compound & space group & case & theory & remark & highest Γ-point phonon frequency [1/cm] \\
\hline
InLuZn & #189 & keeping the MgLuZn lattice & PBEsol & without LO-TO splitting & 180 \\
Ag$_2$Al$_2$SSe$_3$ & #5 & - & PBEsol & without LO-TO splitting & 411 \\
SiTiZn$_2$ & #123 & +2% biaxial strain in (001), no Poisson relaxation & SOGGA & without LO-TO splitting & 318 \\
Si$_4$Ti$_3$Zr & #8 & +2% strain along the [100] axis, no transverse cell relaxation & PBEsol & without LO-TO splitting & 459 \\
GaAl3P3As & Pm & - & PBEsol & without LO-TO splitting & 429 \\
Ag$_3$F$_7$Zr & #8 & - & PBEsol & without LO-TO splitting & 539 \\
Au$_2$MgMnN$_2$Pd$_4$ & #139 & - & r2SCAN & not the ground state; without LO-TO splitting & 632 \\
Al$_4$AsPSb$_2$ & #160 & strained +3.6% in shear between [1-100] and [11-20] & HSE06 & without LO-TO splitting & 428 \\
MoSi$_4$Ta$_2$Ti & #25 & - & PET-OMAD-S (machine-learned potential) & without LO-TO splitting & 424 \\
CdNZr$_2$ & #63 & - & r2SCAN & without LO-TO splitting & 519 \\
AsIn$_2$Sb & #115 & - & PBEsol & without LO-TO splitting & 197 \\
CaGaSiZn$_2$ & #119 & - & SevenNet-0 (machine-learned potential) & without LO-TO splitting & 216 \\